First-principles data

[r2SCAN] Mn2Cu4InAl [R-3m]: net moment = 0.98 μB per atom
[r²SCAN+rVV10] triclinic YBr4O(ClO2) [P-1, no. 2]: net moment = 0.00 μB per atom
[r²SCAN+rVV10] monoclinic Li2MoO4 [C2/c, no. 15]: net moment = 0.00 μB per atom
[r²SCAN+rVV10] orthorhombic carnegieite NaAlSiO4: net moment = 0.00 μB per atom
[r²SCAN+rVV10] monoclinic Cs2SiOS2 [C2/m, no. 12]: net moment = 0.00 μB per atom
[r2SCAN] LiMgCd2 [Fm-3m]: net moment = 0.00 μB per atom
[r2SCAN] monoclinic BaSb2O4 [C2/m, no. 12]: net moment = 0.00 μB per atom
[r2SCAN] rhombohedral SrGa2N2 [R-3m, no. 166]: net moment = 0.00 μB per atom
[r2SCAN] cubic HgTe [F-43m, no. 216]: net moment = 0.00 μB per atom
[r2SCAN] tetragonal LaOsN2 [P4/mmm, no. 123]: net moment = 0.00 μB per atom
[r2SCAN] rhombohedral Li3Pd2ZnSi2 [R3m, no. 160]: net moment = 0.00 μB per atom
[r2SCAN] triclinic NaZn2ReN4 [P-1, no. 2]: net moment = 0.00 μB per atom
[r2SCAN] ZrRuH3 [Pm-3m] (remark: the magnetic order is undecided): net moment = 0.00 μB per atom
[r2SCAN] tetragonal YTeSe [P4/nmm, no. 129]: net moment = 0.00 μB per atom
[r2SCAN] trigonal Ca2YOF5 [P3m1, no. 156]: net moment = 0.00 μB per atom
[r2SCAN] orthorhombic MgNiGa [Imma, no. 74]: net moment = 0.00 μB per atom